DFT results

- bare Co(0001), surface Co atom (bonded to H and 9 Co, and to C of the adsorbate; level with the adsorbate-free surface's top heavy atom) beside intact adsorbed CoCp2, coverage 1.19 per nm²: PBEsol ΔSCF on r²SCAN+rVV10 geometries (remark: its lab check passed, but had no case like this; partly dissociated, with a bond stretched by over 18%; its calibration, in a metal, may not carry over; at best metastable, as a reacted form is lower; about the mean of a spin-split line) Co 2p3/2 core-level binding energy relative to EF (calibrated against one experimental peak) 778.22 eV
- bare RuAl (110) substrate, Co atom (bonded to 4 C and Co, and to Ru and Al of the surface) of intact adsorbed dicobalt hexacarbonyl tert-butylacetylene, at a coverage of 1.00/nm²: RPBE ΔSCF on r²SCAN+rVV10 geometries (remark: its lab check passed, but had no case like this; partly dissociated, with a bond stretched by over 18%; its calibration, in a metal, may not carry over; at best metastable, as a reacted form is lower; less sure for a transition metal in a compound) Co 2p3/2 core-level binding energy relative to EF (calibrated against one experimental peak) 778.69 eV
- pristine CoSi₂(111) terminated by a complete Si–Co–Si triple layer, surface Co atom (bonded to 7 Si, and to W of the adsorbate; 0.3 Å below the adsorbate-free surface's top heavy atom) beside reacted WCl6 (split into Cl5W (on Co and Si) and Cl (on Si)), at a coverage of 0.91/nm²: RPBE ΔSCF on r²SCAN+rVV10 geometries (remark: its lab check passed, but had no case like this; its calibration, in a metal, may not carry over; other products may be lower) Co 2p3/2 core-level binding energy relative to EF (calibrated against one experimental peak) 778.88 eV
- hydroxylated monoclinic ZrO2(-111), with 4.5 bridging OH per nm², Co atom (in C12H10Co2O6; bonded to 6 C and Co) of reacted dicobalt hexacarbonyl tert-butylacetylene (rearranged), coverage 0.75 per nm²: PBEsol ΔSCF on r²SCAN+rVV10 geometries (remark: its lab check passed, but had no case like this; its calibration, in a metal, may not carry over; other products may be lower; less sure for a transition metal in a compound) Co 2p3/2 binding energy (referenced to the vacuum level of the adsorbate-free surface, calibrated to one measured line) 785.96 eV
- bare β-Si₃N₄ (0001) surface, Co atom (bonded to 4 C and Co, and to N and Si of the surface) of intact adsorbed dicobalt hexacarbonyl tert-butylacetylene, at a coverage of 0.67/nm²: r²SCAN ΔSCF on r²SCAN+rVV10 geometries (remark: its lab check passed, but had no case like this; the surface is metastable, as it has a lower form; partly dissociated, with a bond stretched by over 18%; its calibration, in a metal, may not carry over; at best metastable, as a reacted form is lower; a bond of the surface opens; less sure for a transition metal in a compound) Co 2p3/2 binding energy (referenced to the vacuum level of the adsorbate-free surface, calibrated to one measured line) 785.40 eV
- clean (111) surface of aluminum, Co atom (in C12H10Co2O6; bonded to 5 C and Co, and to Al of the surface; one of 2 alike) of reacted dicobalt hexacarbonyl tert-butylacetylene (rearranged), at a coverage of 0.91/nm²: RPBE ΔSCF on r²SCAN+rVV10 geometries (remark: its lab check passed, but had no case like this; its calibration, in a metal, may not carry over; other products may be lower; less sure for a transition metal in a compound) Co 2p3/2 core-level binding energy relative to EF (calibrated against one experimental peak) 780.11 eV
- bare Cu(111), Co atom (in C4CoO4; bonded to 4 C, and to 3 Cu of the surface; one of 2 alike) of reacted Co2(CO)8 (split into 2 × C4CoO4 (on Cu)), coverage 1.14 per nm²: RPBE ΔSCF on r²SCAN+rVV10 geometries (remark: its lab check passed, but had no case like this; its calibration, in a metal, may not carry over; other products may be lower; less sure for a transition metal in a compound) Co 2p3/2 core-level binding energy relative to EF (calibrated against one experimental peak) 779.88 eV